MS2 predicts that tetragonal AgMg$_{2}$BaGe (space group #107) has a mean density of states in a window of roughly ±0.2 eV centred on E$_{F}$ of 0.437 states/eV per atom.
PET-OMat-S (machine-learned potential) gives rhombohedral Au$_{3}$Na$_{2}$KSbP (space group #160) an average volume per atom of 25.8 A^3/atom.
rVV10 gives In2BiSbS2 (space group Cm) (-3% uniaxial strain along [010], other dimensions held) a wavenumber of the lowest-lying optical phonon at the Brillouin zone centre (negative if imaginary) of 41.36 cm^-1.
r²SCAN+D3(BJ)-ATM predicts that rhombohedral TaBiBa$_{2}$O$_{6}$ has a mean electronic dielectric constant ε$_{∞}$ of 5.135, a directionally averaged long-wavelength refractive index of 2.266 and an optical birefringence (extraordinary minus ordinary) of -0.022.